DFT results

1. intermetallic Fe7Ru (P-6m2), neutral point defect V_Fe (site 3 of 3), 24-atom cell, Ru-rich: r²SCAN (remark: doubtful) defect formation energy -1.9 eV
2. magnesium tantalum selenide (Mg4Ta2Se9) (P-3c1), neutral point defect O_i, 30-atom cell, from the pure elements: GGA-PBEsol (remark: doubtful) defect formation energy -2.1 eV
3. tin hafnium niobium sulfide (SnHfNb2S8) (P3m1), neutral point defect V_S (site 8 of 8), 48-atom cell, from the pure elements: SevenNet-0 (machine-learned potential) (remark: doubtful: it includes the strain energy of another functional's geometry) defect formation energy 0.9 eV
4. ordered Sn0.5Ge0.5S0.5Se0.5 (Pm), neutral point defect Se_S (next to 3 Sn), 32-atom cell, from the pure elements: revTPSS (remark: doubtful: it includes the strain energy of another functional's geometry) defect formation energy 0.0 eV
5. ordered Ga0.5Al0.5P (R3m), neutral point defect Ga_P (next to 3 Al and 1 Ga), 28-atom cell, from the pure elements: DFT-LDA (remark: doubtful: it includes the strain energy of another functional's geometry) defect formation energy 3.5 eV
6. LiGaSiO4 (C2/m), neutral point defect V_O (4-fold site), 28-atom cell, from the pure elements: MACE-MPA-0 (machine-learned potential) defect formation energy 5.8 eV
7. magnesium titanium oxide (MgTiO3) (C2/m), neutral point defect V_O (4-fold site), 30-atom cell, from the pure elements: SevenNet-l3i5 (machine-learned potential) defect formation energy 5.5 eV
8. ZrSnS2Se2 (P3m1), neutral point defect Se_S (next to 3 Zr), 24-atom cell, from the pure elements: DFT-LDA (remark: doubtful: it includes the strain energy of another functional's geometry) defect formation energy 0.5 eV
9. intermetallic Co2Al5 (P6_3/mmc), neutral point defect Co_i, 28-atom cell, Co-rich: DFT-LDA (remark: doubtful: it includes the strain energy of another functional's geometry) defect formation energy 0.3 eV
10. B6P5As (Cm), neutral point defect As_P (site 5 of 5), 36-atom cell, from the pure elements: WC (remark: doubtful: it includes the strain energy of another functional's geometry) defect formation energy 0.9 eV
11. α-Mg3Sb2, neutral point defect Cu_i, under -1.5% of biaxial strain in the (0001) plane, 45-atom cell, Mg-rich: DFT-LDA (remark: doubtful: it includes the strain energy of another functional's geometry) defect formation energy 0.9 eV
12. lanthanum palladium antimonide (LaPd2Sb2) (P4/nmm), neutral point defect Sb_Pd (4-fold site), 30-atom cell, from the pure elements: r²SCAN (remark: doubtful: it includes the strain energy of another functional's geometry) defect formation energy 2.8 eV
13. iron cobalt silicide (FeCoSi4) (R-3m), neutral point defect V_Co, 24-atom cell, from the pure elements: SevenNet-l3i5 (machine-learned potential) defect formation energy 1.5 eV
14. In3PAsSb (Cm), neutral Sb-on-As antisite, 36-atom cell, from the pure elements: WC (remark: doubtful: it includes the strain energy of another functional's geometry) defect formation energy 0.5 eV
15. B3Al3P5As (Pmm2), neutral point defect As_i, 24-atom cell, from the pure elements: GGA-PBE defect formation energy 3.4 eV
16. ordered Sn0.2Si0.8C (P3m1), neutral point defect V_Si (site 1 of 4), 30-atom cell, from the pure elements: GGA-PBEsol defect formation energy 7.7 eV
17. lanthanum chromium aluminum oxide (La2CrAlO6) (R-3), neutral point defect V_Al, 40-atom cell, from the pure elements: WC (remark: doubtful: it includes the strain energy of another functional's geometry) defect formation energy 7.2 eV
18. SnGe9Si2 (P3m1), neutral point defect Ge_Si (site 1 of 2), 36-atom cell, from the pure elements: SCAN (remark: doubtful: it includes the strain energy of another functional's geometry) defect formation energy -0.1 eV
19. ordered MoS0.75Te1.25 (Cm), neutral point defect V_Te (site 3 of 5), 24-atom cell, from the pure elements: DFT-LDA (remark: doubtful: it includes the strain energy of another functional's geometry) defect formation energy 3.1 eV
20. ordered Hf0.5Ti0.5Ge0.5Si1.5 (C2), neutral point defect Hf_Ge, 36-atom cell, from the pure elements: PET-OMat-S (machine-learned potential) defect formation energy 0.8 eV
21. Ba3ZrHf2O9 (P4/mmm), neutral Ba vacancy (site 1 of 2), 30-atom cell, from the pure elements: r²SCAN (remark: doubtful: it includes the strain energy of another functional's geometry) defect formation energy 9.7 eV
22. lanthanum yttrium aluminum oxide (LaYAl2O6) (R32), neutral point defect V_Y, 40-atom cell, from the pure elements: PET-OMat-S+D3(BJ) (machine-learned potential) defect formation energy 12.3 eV
23. niobium tungsten selenide (NbWSe4) (P-6m2), neutral point defect H_i, 24-atom cell, from the pure elements: rVV10 defect formation energy -0.6 eV
24. rutile SnO2 (P4_2/mnm), neutral point defect O_i, 24-atom cell, Sn-rich: SCAN (remark: doubtful: it includes the strain energy of another functional's geometry) defect formation energy 5.2 eV
25. Ti3VSi2C2 (P3m1), neutral point defect Vac_C (next to 3 Ti and 3 V), 32-atom cell, from the pure elements: r²SCAN (remark: doubtful) defect formation energy 2.6 eV
26. ordered Sn0.5Ge0.25Si0.25O2 (Cmmm), neutral point defect V_O (next to 1 Si), 24-atom cell, from the pure elements: GGA-PBE defect formation energy 3.4 eV
27. Si3CGe2 (P3m1), neutral Cu interstitial, 36-atom cell, from the pure elements: r²SCAN (remark: doubtful: it includes the strain energy of another functional's geometry) defect formation energy -0.6 eV
28. ordered W0.8Mo0.2N (P-6m2), neutral point defect V_N (site 2 of 3), 40-atom cell, from the pure elements: PET-OMAD-S (machine-learned potential) defect formation energy 0.5 eV
29. ordered In0.5Ga0.5As0.5Sb0.5 (Pmm2), neutral point defect Sb_As, 32-atom cell, from the pure elements: DFT-LDA (remark: doubtful: it includes the strain energy of another functional's geometry) defect formation energy 0.1 eV
30. C15 ZrFe2 (Fd-3m), neutral point defect V_Fe, 24-atom cell, Fe-rich: PET-OMat-S (machine-learned potential) defect formation energy 2.6 eV
31. GeHf5N8 (Pm), neutral N vacancy (site 4 of 8), 28-atom cell, from the pure elements: GGA-PBEsol defect formation energy 1.0 eV
32. ordered TiTa0.5Nb0.5Ru2 (P4/mmm), neutral point defect Ru_Ta, 32-atom cell, from the pure elements: r²SCAN (remark: doubtful: it includes the strain energy of another functional's geometry) defect formation energy 1.0 eV